Calculated properties

formula & space group & system & experimental value & theory & remark & result \\
\hline
Ba3Ga2Ge2 & Immm & Zn substituting for Ga, 1 in 10 & - & DFT-r2SCAN & - & density of states within about 0.4 eV of the Fermi level 0.387 states/eV per atom \\
Ba₂SnP₂ & P2₁/c & - & - & PET-MAD-S 1.6 (machine-learned potential) & - & elastic Debye temperature 212.9 K \\
ordered Pt₂Al₁.₅In₁.₅ & Cm & - & - & DFT-HSE06 & - & density of states within about 0.4 eV of the Fermi level 0.167 states/eV per atom; energy of mixing from Pt2In3 and Pt2Al3 in the P-3m1 structure 32.69 meV/atom \\
ordered Mg₀.₂₅Zn₀.₇₅O & Cc & Ga-for-Zn substitution (Ga_Zn) (site 3 of 3), 1 in 12 & - & SG4 & doubtful: it includes the strain energy of another functional's geometry & substitution energy -0.3 eV \\
MgLaNO(100) slab & Pca2₁ & 8.5 Å film & - & AM05 & - & electron affinity 1.4 eV \\
LaAlWO6 & P312 & - & - & DFT-PBEsol & doubtful & hole mass (harmonic mean over directions) 1.662 m_e \\
indium monophosphide (InP) & - & (110) slab, 18.7 Å film & bulk InP (F-43m): band gap = 1.3 eV (300 K) & mBEEF & - & theoretical band gap 1.4 eV \\
hcp aluminium & - & substitutional Co atom (Co_Al), 1 in 36 & - & DFT-PBEsol & doubtful & density of states within about 0.4 eV of the Fermi level 0.407 states/eV per atom \\
Hg₂Zn₂SeTe₃(112̄0) slab & P3m1 & 4.4 Å film & - & DFT-HSE06 & - & electron affinity 3.3 eV \\
trinickel silicide (Ni₃Si) & Pm3̄m & vanadium-for-Ni substitution, 1 in 24 & - & DFT-HSE06 & doubtful: it includes the strain energy of another functional's geometry & substitution energy -1.2 eV \\
Ta2SnO6 & C2/m & (110) surface, 14.1 Å film & - & HISS+SOC & doubtful: the cells may differ in a second way, such as a distortion that only some of them made, so their differences needn't come from the stated change & theoretical smallest direct gap 4.005 eV \\
disodium hexafluorotitanate (Na₂TiF₆) & P3̄1m & O-for-F substitution (O_F), 1 in 18 & - & DFT (LDA) & - & net spin moment of the cell 1 μB; largest spin moment on one atom 0.518 μB \\
La2BiO2 & I4/mmm & - & - & DFT (LDA) & - & density of states within about 0.4 eV of the Fermi level 0.161 states/eV per atom \\
Sn₂WMo₂S₁₀ & Cm & - & - & r2SCAN+D3(BJ) & - & volume 20 Å³/atom \\
BaRh₂F₁₂ & P1̄ & neutral F monovacancy (V_F) (site 1 of 6), 30-atom cell, from the pure elements & - & SevenNet-0+D3(BJ) (machine-learned potential) & - & defect formation energy 1.6 eV \\
Pd₅Ag₂ & C2/c & - & - & EAM (force field) & - & volume 15 Å³/atom \\
A15 wolfram & - & substitutional Ga atom (Ga_W) (14-fold site), 1 in 32 & - & DFT-PBEsol & - & density of states within about 0.4 eV of the Fermi level 0.465 states/eV per atom \\
TiCu₃S₄ & P4̄3m & neutral interstitial H (Hᵢ), 32-atom cell & - & DFT-PBEsol & - & density of states within about 0.4 eV of the Fermi level 0.606 states/eV per atom \\
YScInN₃(010) slab & Pmmn & 11.8 Å film & - & DFT-PBEsol & - & theoretical smallest direct gap 1.309 eV \\
HfTi₅C₃N₃ & P4mm & - & - & optB88-vdW & - & density of states within about 0.4 eV of the Fermi level 0.330 states/eV per atom \\
ordered In₀.₈₇₅Al₀.₁₂₅P & Fmm2 & neutral P-on-In antisite (P_In) (site 1 of 3), 32-atom cell & - & r2SCAN+rVV10 & - & net spin moment of the cell 0.000 μB; largest spin moment on one atom 0.000 μB \\
TaPt₂ & I4/mmm & - & - & DFT-r2SCAN & - & density of states within about 0.4 eV of the Fermi level 0.364 states/eV per atom \\
Fe₄PdNi₅ & Pmmm & - & - & DFT-r2SCAN & doubtful: it includes the strain energy of another functional's geometry & energy of formation -0.1 eV/atom \\
orthorhombic tungsten hemicarbide & - & P-for-C substitution (P_C), 25% P & - & optB88-vdW & - & density of states within about 0.4 eV of the Fermi level 0.526 states/eV per atom \\